We ran GGA-PBEsol on BaMnP (P4/nmm) and found that its volume is 24.1 Å³/atom.